Computed values

Ir6Zn3Al2Ga in Immm, +3.6% shear strain between [001] and [010]
functional: HSE06
theoretical band-gap energy: 0.00 eV

Zr2VAl3 in No. 166, -2.4% uniaxial strain along [0001]
functional: HSE12s
theoretical band-gap energy: 0.00 eV

Ta2NbRu in No. 123, -1.5% biaxial strain in the (100) plane
functional: LDA
theoretical band-gap energy: 0.00 eV

Cu2SiSe3 in No. 44
functional: revTPSS
theoretical band-gap energy: 0.00 eV

ScGaAl2N4 in No. 156, -1.5% uniaxial strain along [0001], other dimensions held
functional: HSE06
theoretical band-gap energy: 4.18 eV

Ba2OsBiO6 in No. 148, at 1.5 GPa
functional: HSE06
remark: not the ground state
theoretical band-gap energy: 2.18 eV

hexagonal BaBr2 in P-62m
functional: GW (G₀W₀@r²SCAN)
theoretical band-gap energy: 6.08 eV

KScSe2 in No. 164
functional: QSGW
theoretical band-gap energy: 3.33 eV

TiNiCuAl in No. 216, -0.5% biaxial strain in the (001) plane
functional: LDA
theoretical band-gap energy: 0.00 eV

Zr4CN in No. 65, +2% biaxial strain in the (010) plane
functional: TM
theoretical band-gap energy: 0.00 eV

ZnSnP2 in No. 115, -1% biaxial strain in the (001) plane
functional: HSEsol
theoretical band-gap energy: 1.26 eV
observed: ZnSnP2 (chalcopyrite, I-42d): band gap 1.45 eV (300 K, direct, undoped)

Mg2Cd2HgTe5 in Imm2
functional: HISS
theoretical band-gap energy: 2.13 eV

RuCuAl2 in No. 160
functional: HISS
theoretical band-gap energy: 0.00 eV

HfZrTiN2 in No. 160
functional: PBEsol
theoretical band-gap energy: 0.00 eV

Ba2Cu3Ag in No. 8
functional: HSEsol
theoretical band-gap energy: 0.00 eV

NbTa2W3 in No. 164
functional: rev-vdW-DF2
theoretical band-gap energy: 0.00 eV